DFT results

We ran MACE-MPA-0 (machine-learned potential) on ZrGeO4 (space group Cmmm, orthorhombic) and found that its shear modulus (Hill average) is 96.34 GPa and its Young's modulus (Hill average) is 248.4 GPa.

When NaLiMgC2O6 (space group R3, rhombohedral) is calculated with SevenNet-0 (machine-learned potential), the shear modulus (Hill average) is 26.30 GPa, the Young's modulus (Hill average) is 63.82 GPa, the highest zone-centre vibration of the computed cell is 1390 cm⁻¹, the Poisson's ratio (Hill average) is 0.213, the longitudinal speed of sound in a polycrystal is 5.394 km/s and the transverse speed of sound in a polycrystal is 3.256 km/s.